First-principles data

We ran PBEsol + Kubo-Greenwood on O atoms randomly occupying interstitial sites in CoSi (space group P2_13) (3.1 for every 100 sites of the host lattice, starting from ferromagnetic order, stationary atoms, mean over transport directions) (remark: not checked against measurements; unreliable and perhaps mostly an artifact, as the method gives even the perfect crystal a sizable resistivity; the host has few or slow carriers, so it may be off severalfold) and found that its residual resistivity of one spin channel alone (spin parallel to the starting moments) is 1000 μΩ cm and its residual resistivity of one spin channel alone (spin antiparallel to the starting moments) is 1000 μΩ cm.

When a random distribution of Co on the Al sublattice of Al (space group Fm-3m) (12.0 for every 100 sites of the host lattice, starting from ferromagnetic order, stationary atoms, mean over transport directions) is calculated with PBEsol + Kubo-Greenwood, the residual resistivity of one spin channel alone (spin parallel to the starting moments) is 84 μΩ cm and the residual resistivity of one spin channel alone (spin antiparallel to the starting moments) is 84 μΩ cm.

When disorder due to antisite defects in OsSi (space group Pm-3m) (long-range order 0.75, with 1 for full order and 0 for random, initialized ferromagnetically, frozen ions, averaged over crystal directions) is calculated with LDA + Kubo-Greenwood on PBEsol geometries (remark: not checked against measurements; the true value may be far higher, owing to localization; run without spin, though such a defect may be magnetic; spin-orbit coupling, which is left out, would probably raise it; the lattice partly rebuilt itself on relaxing; relaxed without spin), the residual resistivity of one spin channel alone (spin parallel to the starting moments) is 570 μΩ cm and the residual resistivity of one spin channel alone (spin antiparallel to the starting moments) is 570 μΩ cm.

When disorder due to antisite defects in Co2Si (space group Pnma) (long-range order 0.51, with 1 for full order and 0 for random, initialized ferromagnetically, frozen ions, averaged over crystal directions) is calculated with LDA + Kubo-Greenwood on PBEsol geometries (remark: not checked against measurements; may be somewhat high, as the method gives the perfect crystal a resistivity too; unreliable and perhaps mostly an artifact, as the method gives even the perfect crystal a sizable resistivity; the host has few or slow carriers, so it may be off severalfold; any ferromagnetism of this host is weak, and may not be real; a cell changed shape, which a film might not allow), the residual resistivity of one spin channel alone (spin parallel to the starting moments) is 240 μΩ cm and the residual resistivity of one spin channel alone (spin antiparallel to the starting moments) is 290 μΩ cm.

When disorder due to antisite defects in Al2Ti (space group Cmmm) (long-range order -0.01, with 1 for full order and 0 for random, initialized ferromagnetically, frozen ions, averaged over crystal directions) is calculated with r2SCAN + Kubo-Greenwood on PBEsol geometries (remark: not checked against measurements; this functional tends to overestimate metals' moments; relaxed without spin), the residual resistivity of one spin channel alone (spin parallel to the starting moments) is 330 μΩ cm and the residual resistivity of one spin channel alone (spin antiparallel to the starting moments) is 290 μΩ cm.

When a random distribution of Ta on the Al sublattice of AlNi (space group Pm-3m) (orientational average without atomic motion, starting from ferromagnetic order, defects on 6% of aluminum positions or 2.8 out of 100 sites in the crystal) is calculated with PBEsol + Kubo-Greenwood, the residual resistivity of one spin channel alone (spin parallel to the starting moments) is 61 μΩ cm and the residual resistivity of one spin channel alone (spin antiparallel to the starting moments) is 61 μΩ cm.